At the HISS level, a C dangling bond back-bonded to three Si atoms near the interface of SiO$_{2}$ on the polar faces of 4H-SiC (model 4) (1.0 Å from the SiO$_{2}$/4H-SiC(000$\bar{1}$) C-face interface (interface 2), on the 4H-SiC side) (remark: one site in one model; shallow levels aren't counted) shows a stable charge state at the VBM of 4H-SiC of 0.00 e and a thermodynamically stable charge state with the Fermi level at the 4H-SiC CBM of -1 e.